DFT results

compound; case; method; remark; result
non-crystalline In–Ga–Zn oxide with [In]:[Ga]:[Zn] = 2:3:1; "O atom (neighbours Zn at 1.93 Å (which has 4 O), In at 2.09 Å (5 O), In at 2.23 Å (6 O); H at 2.02 Å; 2.02 Å from the defect) with the most spin in its sphere at interstitial H (charge 0; as H on metal; nearest metals Zn at 1.8 Å, Ga at 2.2 Å, In at 2.5 Å, Ga at 3.2 Å and Ga at 3.4 Å)"; HSE06 on r²SCAN geometries; "a learned potential made the glass; the structure isn't a minimum in HSE06; this form is never the stable one in HSE06"; "s-orbital spin population in the atom's PAW sphere 0.011 electrons; spin-up minus spin-down p occupancy of the atom's PAW sphere 0.296 electrons"
amorphous form of InGaZnO4; "In atom (neighbours O at 2.06, 2.12, 2.15, 2.20 and 2.31 Å; nearest metal In at 3.27 Å; 4.99 Å from the defect) at an O vacancy (charge +1; the missing O was bonded to 1 In and 3 Zn; nearest metals Zn at 1.9 Å, Zn at 2.0 Å, In at 2.2 Å, Zn at 2.4 Å and Ga at 3.4 Å)"; LAK on r²SCAN geometries; "a learned potential made the glass; it may ionize in a larger cell; this form is never the stable one in HSE06"; "s-orbital spin population in the atom's PAW sphere 0.007 electrons; spin-up minus spin-down p occupancy of the atom's PAW sphere 0.001 electrons; d-projected spin population within the atomic PAW sphere 0.000 electrons"
amorphous In-Ga-Zn oxide (In:Ga:Zn = 3:1:1); "Ga atom (neighbours O at 1.85, 1.87 and 1.88 Å; nearest metal In at 3.25 Å; 1.88 Å from the defect) with the most spin in its sphere at an O vacancy (charge +1; the missing O was bonded to 2 In and 1 Ga; nearest metals Ga at 1.9 Å, In at 2.2 Å, In at 2.6 Å, In at 3.5 Å and In at 3.7 Å)"; LAK on r²SCAN geometries; "a learned potential made the glass; it may ionize in a larger cell; this form is never the stable one in HSE06"; "s-orbital spin population in the atom's PAW sphere 0.124 electrons; spin-up minus spin-down p occupancy of the atom's PAW sphere 0.081 electrons; d-projected spin population within the atomic PAW sphere 0.002 electrons"
amorphous ternary oxide containing gallium and zinc in a mole ratio of 1 to 2; "H atom (neighbours Zn at 1.81 Å (which has 4 O); nearest O at 2.17 and 2.25 Å) with the most spin in its sphere at interstitial H (charge 0; as H on metal; nearest metals Zn at 1.8 Å, Zn at 2.3 Å, Zn at 2.4 Å, Ga at 2.7 Å and Ga at 2.8 Å)"; DFT (r2SCAN); "a learned potential made the glass; the structure isn't a minimum in HSE06; this form is never the stable one in HSE06"; s-orbital spin population in the atom's PAW sphere 0.259 electrons
amorphous In-Zn oxide (In:Zn = 1:1); "In atom (neighbours O at 2.10, 2.16, 2.17, 2.20, 2.25 and 2.39 Å; nearest metal In at 3.01 Å; 2.65 Å from the defect) at interstitial H (charge 0; as H on metal; nearest metals Zn at 1.7 Å, In at 2.2 Å, Zn at 2.3 Å, In at 2.6 Å and Zn at 2.9 Å)"; HSE06 on r²SCAN geometries; "a learned potential made the glass; the structure isn't a minimum in HSE06; this form is never the stable one in HSE06"; "s-orbital spin population in the atom's PAW sphere -0.003 electrons; spin-up minus spin-down p occupancy of the atom's PAW sphere -0.003 electrons; d-projected spin population within the atomic PAW sphere 0.000 electrons"
non-crystalline In–Ga–Zn oxide with [In]:[Ga]:[Zn] = 1:2:1; "O atom (neighbours Ga at 1.81 Å (which has 4 O), Zn at 1.90 Å (3 O), In at 2.04 Å (5 O); 3.02 Å from the defect) at an O vacancy (charge +1; the missing O was bonded to 1 Ga and 3 Zn; nearest metals Zn at 1.8 Å, Zn at 1.8 Å, Zn at 2.1 Å, Ga at 2.7 Å and In at 3.5 Å)"; LAK on r²SCAN geometries; "a learned potential made the glass; it may ionize in a larger cell; this form is never the stable one in HSE06"; "s-orbital spin population in the atom's PAW sphere 0.007 electrons; spin-up minus spin-down p occupancy of the atom's PAW sphere 0.031 electrons"
non-crystalline In–Ga–Zn oxide with [In]:[Ga]:[Zn] = 4:2:3; "In atom (neighbours O at 2.14, 2.19, 2.19, 2.19, 2.21 and 2.22 Å; nearest metal Zn at 3.28 Å; 3.43 Å from the defect) at interstitial H (charge 0; as H on metal; nearest metals Zn at 1.8 Å, In at 2.0 Å, Zn at 3.1 Å, In at 3.1 Å and Zn at 3.1 Å)"; DFT (r2SCAN); "a learned potential made the glass; the structure isn't a minimum in HSE06; this form is never the stable one in HSE06"; "s-orbital spin population in the atom's PAW sphere -0.002 electrons; spin-up minus spin-down p occupancy of the atom's PAW sphere -0.002 electrons; d-projected spin population within the atomic PAW sphere 0.000 electrons"
non-crystalline In–Ga–Zn oxide with [In]:[Ga]:[Zn] = 1:1:2; "Zn atom (neighbours O at 1.87, 1.96, 1.99 and 2.01 Å; nearest metal Zn at 2.90 Å; 2.32 Å from the defect) at an O vacancy (charge +1; the missing O was bonded to 1 In, 1 Ga and 2 Zn; nearest metals In at 1.6 Å, Zn at 2.3 Å, Zn at 2.5 Å, Ga at 2.7 Å and Zn at 3.5 Å)"; LAK on r²SCAN geometries; "a learned potential made the glass; this form is never the stable one in HSE06"; "s-orbital spin population in the atom's PAW sphere -0.002 electrons; spin-up minus spin-down p occupancy of the atom's PAW sphere -0.002 electrons; d-projected spin population within the atomic PAW sphere 0.007 electrons"
amorphous Ga-Zn oxide (Ga:Zn = 5:1); "H atom (neighbours Ga at 1.58 Å (which has 3 O), Ga at 1.77 Å (4 O); nearest O at 2.30 and 2.46 Å) at an O vacancy holding two H (charge +1; as unbonded H and H on metal; the missing O was bonded to 3 Ga; nearest metals Ga at 1.7 Å, Ga at 2.1 Å, Ga at 2.5 Å, Ga at 3.0 Å and Ga at 3.4 Å)"; LAK on r²SCAN geometries; "a learned potential made the glass; this form is never the stable one in HSE06"; s-orbital spin population in the atom's PAW sphere 0.001 electrons
amorphous form of Ga2O3; "Ga atom (neighbours O at 1.83, 1.86, 1.86 and 1.87 Å; nearest metal Ga at 3.05 Å; 4.07 Å from the defect) at an O vacancy (charge +1; the missing O was bonded to 3 Ga; nearest metals Ga at 1.7 Å, Ga at 1.9 Å, Ga at 2.4 Å, Ga at 3.3 Å and Ga at 3.6 Å)"; LAK on r²SCAN geometries; "a learned potential made the glass; this form is never the stable one in HSE06"; "s-orbital spin population in the atom's PAW sphere 0.004 electrons; spin-up minus spin-down p occupancy of the atom's PAW sphere 0.004 electrons; d-projected spin population within the atomic PAW sphere 0.001 electrons"
amorphous ternary oxide containing gallium and zinc in a mole ratio of 1 to 1; "Zn atom (neighbours O at 1.99, 2.00, 2.02, 2.26 and 2.35 Å; nearest metal Ga at 2.87 Å; 4.2 Å from the defect) at an O vacancy (charge +1; the missing O was bonded to 1 Ga and 2 Zn; nearest metals Ga at 1.5 Å, Zn at 2.1 Å, Zn at 2.2 Å, Ga at 2.9 Å and Ga at 3.2 Å)"; HSE06 on r²SCAN geometries; "a learned potential made the glass; this form is never the stable one in HSE06"; "s-orbital spin population in the atom's PAW sphere 0.002 electrons; spin-up minus spin-down p occupancy of the atom's PAW sphere 0.001 electrons; d-projected spin population within the atomic PAW sphere 0.001 electrons"
amorphous Ga-Zn oxide (Ga:Zn = 2:1); "Zn atom (neighbours O at 1.93, 1.98, 2.04 and 2.09 Å; nearest metal Ga at 2.81 Å; 4.63 Å from the defect) at an O vacancy (charge +1; the missing O was bonded to 2 Ga and 1 Zn; nearest metals Ga at 1.9 Å, Zn at 2.3 Å, Ga at 2.4 Å, Ga at 2.9 Å and Ga at 3.3 Å)"; LAK on r²SCAN geometries; "a learned potential made the glass; this form is never the stable one in HSE06"; "s-orbital spin population in the atom's PAW sphere 0.002 electrons; spin-up minus spin-down p occupancy of the atom's PAW sphere 0.000 electrons; d-projected spin population within the atomic PAW sphere 0.003 electrons"